DFT results

LAK ΔSCF on r2SCAN geometries run on amorphous InGaZnO4 of low density (5.24 g/cm³), Zn atom (neighbours O at 1.92, 1.95 and 2.01 Å; H at 1.79 Å; nearest metal Zn at 2.80 Å; 1.79 Å from the defect) at an O vacancy holding one H (charge +1; as H on metal; the missing O was bonded to 1 In, 1 Ga and 1 Zn; nearest metals Zn at 1.8 Å, In at 2.0 Å, Ga at 2.8 Å, Zn at 3.0 Å and Zn at 3.3 Å) (remark: not checked against measurements; a learned potential made the glass; the structure isn't a minimum in HSE06; without the cell's charged background, about 0.2 eV higher per unit of positive charge) finished: Zn 2p core-level binding energy shift relative to the Zn average in the defect-free film = -0.02 eV